Simulation summary

Task: estimate the PET-MAD-S 1.6+D3(BJ) (machine-learned potential) result for copper-site lead (Pb(Cu)) in BaLaCuS3 (Pnma, No. 62) (1 in 8).
Answer: substitution energy 2.50 eV

Task: estimate the rVV10 result for a two-dimensional structure of ordered HfS1.5Te0.5 (C2/m, No. 12) (2 layers).
Answer: cleavage energy 0.40 J/m2

Task: estimate the r2SCAN+D3(BJ) result for a neutral carbon-on-copper antisite (C(Cu)) in Cu2PtC6N8H6 (P-3m1, No. 164) (69-atom cell).
Answer: net spin moment of the cell 1 μB and largest spin moment on one atom 0.648 μB

Q: What does DFT-LDA give for ordered KI0.25Cl0.75 (Pm-3m, No. 221)?
A: The static permittivity is 6.2.